Calculated properties

Crystal	Space group	Method	Result
Mg2Ti4O9	P-3c1	r2SCAN+U	n(Ti 3d) per atom summed over filled states 2.0; Ti 3d-band center vs. VBM (occupied states) -5.24 eV; n(O 2p) per atom summed over filled states 5.1; O 2p-band center vs. VBM (occupied states) -5.46 eV
monoclinic Al3CuTi6	P21/m	r2SCAN meta-GGA	n(Ti 3d) per atom summed over filled states 3.0; occupied Ti 3d band center relative to the Fermi level -1.31 eV; n(Cu 3d) per atom summed over filled states 9.6; occupied Cu 3d band center relative to the Fermi level -3.26 eV; n(Al 3p) per atom summed over filled states 2.5; occupied Al 3p band center relative to the Fermi level -2.70 eV
monoclinic Hf2Sc3	C2/c	r2SCAN meta-GGA	n(Sc 3d) per atom summed over filled states 1.8; occupied Sc 3d band center relative to the Fermi level -1.01 eV; n(Hf 5d) per atom summed over filled states 3.2; occupied Hf 5d band center relative to the Fermi level -1.10 eV
orthorhombic CaMn5O7	Cmcm	r2SCAN+U	n(Mn 3d) per atom summed over filled states 5.1; occupied Mn 3d band center relative to the Fermi level -3.65 eV; n(O 2p) per atom summed over filled states 5.2; occupied O 2p band center relative to the Fermi level -4.18 eV
orthorhombic AuBiRb2	Cmcm	r2SCAN+rVV10	n(Bi 6p) per atom summed over filled states 4.3; Bi 6p-band center vs. VBM (occupied states) -1.26 eV
CaAg3Sb2	Immm	r2SCAN meta-GGA	n(Ag 4d) per atom summed over filled states 9.9; occupied Ag 4d band center relative to the Fermi level -5.40 eV; n(Sb 5s) per atom summed over filled states 1.8; occupied Sb 5s band center relative to the Fermi level -10.03 eV; n(Sb 5p) per atom summed over filled states 4.2; occupied Sb 5p band center relative to the Fermi level -3.41 eV
monoclinic O12P2SeZr2	Cc	r2SCAN meta-GGA	n(Zr 4d) per atom summed over filled states 1.7; Zr 4d-band center vs. VBM (occupied states) -3.97 eV; n(P 3p) per atom summed over filled states 1.0; P 3p-band center vs. VBM (occupied states) -4.88 eV; n(Se 4p) per atom summed over filled states 1.3; Se 4p-band center vs. VBM (occupied states) -6.50 eV
orthorhombic PdPu2S4Tl	Cmcm	r2SCAN meta-GGA	n(Pu 5f) per atom summed over filled states 5.3; occupied Pu 5f band center relative to the Fermi level -1.02 eV; n(S 3p) per atom summed over filled states 4.5; occupied S 3p band center relative to the Fermi level -3.32 eV
tetragonal AuInNb2	I4/mmm	r2SCAN meta-GGA	n(In 5p) per atom summed over filled states 2.4; occupied In 5p band center relative to the Fermi level -3.09 eV
Rb2RuCl2F4	C2/m	r2SCAN+rVV10	n(F 2p) per atom summed over filled states 5.6; F 2p-band center vs. VBM (occupied states) -4.66 eV
orthorhombic Co5Ir3	Cmmm	r2SCAN meta-GGA	n(Co 3d) per atom summed over filled states 7.6; occupied Co 3d band center relative to the Fermi level -2.99 eV; n(Ir 5d) per atom summed over filled states 8.1; occupied Ir 5d band center relative to the Fermi level -3.44 eV
orthorhombic BiNi5Y12	Immm	r2SCAN meta-GGA	n(Y 4d) per atom summed over filled states 2.1; occupied Y 4d band center relative to the Fermi level -1.54 eV; n(Ni 3d) per atom summed over filled states 8.9; occupied Ni 3d band center relative to the Fermi level -2.05 eV; n(Bi 6s) per atom summed over filled states 1.6; occupied Bi 6s band center relative to the Fermi level -11.39 eV